| Compound | Case | Theory | Remark | Result |
|---|---|---|---|---|
| a free-standing (100) film of 3 cation layers cut from polar orthorhombic (Pca21) HfO2 | polar axis c, bare | r2SCAN+rVV10 | the same calculation in HSE06 missed its lab check; it may have no barrier to the lower form; only metastable; the k-mesh can miss a band edge | ionisation energy (from the bulk band edge, mean of both faces) 7.59 eV |
| T-phase (P42/nmc) Hf₀.₅Zr₀.₅O₂ (100) film with 12 layers of metal ions and vacuum on both sides | pristine surface, alternating planes of hafnium and zirconium, indexed using lattice parameters 3.6, 3.6 and 5.2 Å | r2SCAN+rVV10 | not checked against measurements; it may have no barrier to the lower form; only metastable; the k-mesh can miss a band edge | ionisation energy (face with the higher vacuum level) 6.13 eV; ionisation energy (face with the lower vacuum level) 5.30 eV; electron affinity (face with the higher vacuum level) 2.73 eV; electron affinity (face with the lower vacuum level) 1.89 eV; computed band gap (counting any surface states) 3.40 eV |
| T-phase (P42/nmc) ZrO₂ (112) film with 8 layers of metal ions and vacuum on both sides | indices based on a 3.6 × 3.6 × 5.2 Å unit cell, -1.5% in-plane biaxial strain, no adsorbates | one-shot HSE06 on r2SCAN+rVV10 orbitals and geometries | not checked against measurements; the k-mesh can miss a band edge | ionisation energy (mean of both faces) 6.83 eV; electron affinity (mean of both faces) 1.93 eV; computed band gap (counting any surface states) 4.89 eV |